Simulation summary

A (0001) slab of Al7Cr3Te14 [#148] was studied in r2SCAN+rVV10, where its work function equals 3.73 eV. MoSi2P4 [R3m] was studied in HSE06 hybrid DFT, where its theoretical least direct gap equals 1.18 eV and its theoretical band gap with spin-orbit coupling equals 1.07 eV. Within r2SCAN+rVV10, SrLaInSeS3 [#62] is found to have a formation energy of -1.87 eV per atom. Within G0W0@r2SCAN, NaGaSe2 [#140] (start: r²SCAN) is found to have a least direct gap by G0W0 from r2SCAN of 3.31 eV and an excess of the least direct gap over the band gap by G0W0 from r2SCAN of 0.14 eV. Within HSE06 hybrid DFT, AuHf2Ti9O24 [#3] is found to have a net magnetic moment of 0.00 μB per atom. Sc8B8N3Br [#156] was studied in r2SCAN meta-GGA, where its bulk modulus equals 171 GPa. Y7AlSi8O28 [#3] was studied in PBE0, where its density equals 3.99 g/cm³ and its energy above competing phases equals 28 meV/atom. N3S3F3 [#148] was studied in HSE06 hybrid DFT, where its theoretical band gap equals 5.46 eV.